Formula & Symmetry & System & Theory & Remark & Surface energy [J m-2] \\
\hline
(001) Y$_{2}$Al$_{3}$Si$_{2}$ surface & #12 & 12.9 Å film & mBEEF & doubtful: it includes the strain energy of another functional's geometry & 1.14 \\